Simulation summary

AM05 gives Al2CO (R-3m) a calculated bandgap energy of 0.59 eV.